First-principles data

Calculations on tetragonal ZrTi4Fe5 in P4/mmm with r²SCAN yield a resistivity times mean free path along worst axis of 16.0 ×10⁻¹⁶ Ω m² and a spin polarisation of current of 38 %.
Calculations on monoclinic Cu10Zn in C2/m with r²SCAN yield a resistivity times mean free path along worst axis of 7.68 ×10⁻¹⁶ Ω m².
With r²SCAN, we obtain for orthorhombic HfTiIr in Imma a resistivity times mean free path along worst axis of 19.6 ×10⁻¹⁶ Ω m².
With r²SCAN, we obtain for Nb2MoB6 in P6/mmm a resistivity times mean free path along worst axis of 9.48 ×10⁻¹⁶ Ω m².